DFT results

formula  space group  system  theory  median free path of the heat carriers [nm]  v_median of heat-carrying phonons [km s⁻¹]  median relaxation time τ of the heat carriers [ps]
beryl (Be₃Al₂Si₆O₁₈)  -  at 600 K  DFT (r2SCAN)  57  5.0  8.7
La₄N₂S₃  C2/c  at 300 K  DFT (r2SCAN)  29  2.6  11
TlCuZrSe₃ (thallium copper zirconium selenide)  Cmcm  at 300 K  DFT (r2SCAN)  3.1  1.8  1.6
LaYO2(CN2)  P3m1  at 300 K  DFT (r2SCAN)  16  2.9  4.9
Y₃(SeO₃)₄F  P6₃  at 300 K  DFT (r2SCAN)  16  2.1  5.5
InAlTeO₆  P3̄1c  at 600 K  DFT (r2SCAN)  27  3.6  6.8
Nb₂₁S₈ (niobium sulfide)  I4/m  at 600 K  DFT (r2SCAN)  17  2.9  6.0
CaFe2O4-type BaDy₂S₄  -  at 300 K  r²SCAN+rVV10  45  2.3  18
PrZnSbO  P4/nmm  at 300 K  DFT (r2SCAN)  13  2.0  7.3
Ba₂CaCu₂ZnO₆  P4/mmm  at 300 K  DFT (r2SCAN)  7.4  2.5  3.8
double perovskite Ba₂HoRuO₆  -  at 300 K  DFT (r2SCAN)  14  2.8  7.2
ZnMnFe₄O₈ (zinc manganese iron oxide)  F4̄3m  at 600 K  r²SCAN+U  60  3.5  14
GeSiS₄  I4̄  at 600 K  DFT (r2SCAN)  23  2.6  8.1
α-cristobalite GeO2  P41212  at 600 K  DFT (r2SCAN)  4.8  2.8  1.9
P  P3̄m1  at 300 K  r²SCAN+rVV10  130  4.1  24
InCrO3  R-3  at 600 K  r²SCAN+U  50  3.5  12
MgZn2TeO6  C2/c  at 600 K  DFT (r2SCAN)  51  3.2  14
SrBe2N2  I4/mcm  at 600 K  DFT (r2SCAN)  5.6  5.2  1.2
tetragonal Y₂Ge₂O₇  -  at 300 K  DFT (r2SCAN)  42  2.9  11
UNCl  P4/nmm  at 600 K  DFT (r2SCAN)  3.6  2.5  2.2
BiInGa₂S₆ (bismuth indium gallium sulfide)  C2/c  at 300 K  DFT (r2SCAN)  50  2.1  20
intermetallic Pt₂Al  Pnma  at 300 K  DFT (r2SCAN)  13  1.8  6.8
Al₂CrO₅ (aluminum chromium oxide)  C2/c  at 600 K  r²SCAN+U  15  5.0  2.6
Ba₂GeO₄  Pnma  at 600 K  DFT (r2SCAN)  5.2  1.8  2.9